Computed values

We ran PBEsol on the (110) surface of Ag2PdCoF6 (P-1) (6.4 Å film) and found that its magnetic moment per atom is 0.30 μB/atom.
We ran r²SCAN+rVV10 on the Ba2NiF6 (0001) surface (P-3m1) (9.0-Å-thick slab) and found that its magnetic moment per atom is 0.22 μB/atom.
We ran r²SCAN+SOC on RbSmSe2 (R-3m) and found that its magnetic moment per atom is 1.25 μB/atom.
We ran rVV10 on the PuCoC2 (010) surface (Amm2) (6.7-Å-thick slab) (remark: doubtful) and found that its magnetic moment per atom is 1.24 μB/atom.
We ran r2SCAN on CoRu3Cu3 (Imm2) and found that its magnetic moment per atom is 0.51 μB/atom.
When the MnFe2Ni3 (110) surface (Amm2) (4.9-Å-thick slab) is calculated with HSE06, the magnetic moment per atom is 2.16 μB/atom.
We ran PBEsol on La7NdRh2Ag6 (Fmm2) and found that its magnetic moment per atom is 0.23 μB/atom.
We ran PBEsol on the MnAl6Si2 (10-10) surface (P-62m) (5.9-Å-thick slab) and found that its magnetic moment per atom is 0.14 μB/atom.
When the (11-20) surface of CrWN2 (R3m) (8.5 Å film) is calculated with r2SCAN (remark: not the ground state), the magnetic moment per atom is 0.83 μB/atom.
We ran LDA on the Ag2MnCr2S6 (010) surface (C2/m) (10.2-Å-thick slab) and found that its magnetic moment per atom is 0.82 μB/atom.
We ran HISS on the CoNiCu (110) surface (P4mm) (6.9-Å-thick slab) and found that its magnetic moment per atom is 0.95 μB/atom.
When EuF3 (Pnma) is calculated with PBEsol, the magnetic moment per atom is 1.50 μB/atom.
When DyAl (Pm-3m) is calculated with BEEF-vdW, the magnetic moment per atom is 2.32 μB/atom.
We ran PBEsol on CrCoPt2 (P4/mmm) (remark: doubtful) and found that its magnetic moment per atom is 0.28 μB/atom.
When the ScVFe2 (110) surface (P4/mmm) (6.2-Å-thick slab) is calculated with PBEsol (remark: doubtful), the magnetic moment per atom is 0.26 μB/atom.
We ran r2SCAN on Ti5Co4Cu (P4/mmm) and found that its magnetic moment per atom is 0.27 μB/atom.